{"formula": "InGaZnO4 in the amorphous state", "case": "O atom (neighbours Ga at 1.87 Å (which has 3 O), In at 2.10 Å (5 O), Zn at 2.10 Å (5 O), Ga at 2.11 Å (5 O); 3.08 Å from the defect) at an O vacancy (charge +1; the missing O was bonded to 2 Ga and 1 Zn; nearest metals Ga at 1.7 Å, Zn at 1.9 Å, In at 2.8 Å, Ga at 2.8 Å and In at 3.4 Å)", "xc": "HSE06 on r²SCAN geometries", "remark": "not checked against measurements; a learned potential made the glass; this form is never the stable one in HSE06", "isotropic ¹⁷O hyperfine coupling [MHz]": -37.4, "principal ¹⁷O hyperfine value (smallest in size) [MHz]": -25.6, "principal ¹⁷O hyperfine value (middle in size) [MHz]": -25.8, "principal ¹⁷O hyperfine value (largest in size) [MHz]": -60.7}